First-principles data

AuLa₄LiO₈ (space group No. 65) by PBE → net moment 0.00 μB per atom